Calculated properties

| Compound | Space group | System | Theory | Result |
|---|---|---|---|---|
| SrHfZn₂Sb₄ | #99 | under 2 GPa | DFT (PBE) | average DOS within approximately ±0.2 eV of the Fermi level 0.469 states/eV per atom |
| Bi₂SbTe₃ | #164 | -2.4% equibiaxial strain in (0001), other strain components zero | DFT-LDA | average DOS within approximately ±0.2 eV of the Fermi level 0.617 states/eV per atom |
| ThHg₂ | #194 | ε_biax = -2.4% in the (10-10) plane | optB88-vdW | average DOS within approximately ±0.2 eV of the Fermi level 0.546 states/eV per atom |
| TiTaRuCu | #99 | - | DFT (PBEsol) | average DOS within approximately ±0.2 eV of the Fermi level 0.600 states/eV per atom; mean Fermi speed 2.837 10⁵ m/s; GH 73.91 GPa; E_Hill 198.4 GPa; C11 325.5 GPa; C12 142.2 GPa |
| Co₃SeGe₂S | #160 | fixed Co₃SeSn₂S cell | DFT (PBE) | average DOS within approximately ±0.2 eV of the Fermi level 0.711 states/eV per atom; spin polarization ratio near the Fermi energy 30.04 %; maximum site-projected spin moment 0.310 μB |
| Mo₃Co₃SnGeSi₂ | #6 | - | DFT (r2SCAN) | average DOS within approximately ±0.2 eV of the Fermi level 0.768 states/eV per atom |
| MnNbSn₂ | #4 | - | AM05 | average DOS within approximately ±0.2 eV of the Fermi level 0.707 states/eV per atom; spin polarization ratio near the Fermi energy -3.71 %; maximum site-projected spin moment 3.056 μB |
| TaTi₃Si₄ | #47 | - | DFT (PBE) | average DOS within approximately ±0.2 eV of the Fermi level 0.596 states/eV per atom |
| MoReS₄ | #187 | - | DFT (PBE) | average DOS within approximately ±0.2 eV of the Fermi level 0.605 states/eV per atom |
| PtZnSn₈ | #21 | fixed NiZnSn₈ cell | DFT (PBE) | average DOS within approximately ±0.2 eV of the Fermi level 0.458 states/eV per atom |
| BaCr₂Sb₂S | #123 | fixed BaTi₂Sb₂S cell | DFT (PBEsol) | average DOS within approximately ±0.2 eV of the Fermi level 0.439 states/eV per atom; spin polarization ratio near the Fermi energy 45.10 %; maximum site-projected spin moment 3.222 μB |
| Al₂NP | #164 | - | DFT-LDA | average DOS within approximately ±0.2 eV of the Fermi level 0.295 states/eV per atom; mean Fermi speed 9.966 10⁵ m/s |